Computed values

tetragonal Bi2CoFeO6 (P4mm, No. 99) / Meep, on r2SCAN with the gap of HSE06 / WGP extinction ratio at 248 nm: 19.8 dB / pass-axis transmittance of the wire grid at 248 nm: 53 %
cubic Ti3Ga2N (P4_132, No. 213) / Meep, on r2SCAN / WGP extinction ratio at 248 nm: 34.2 dB / pass-axis transmittance of the wire grid at 248 nm: 46 %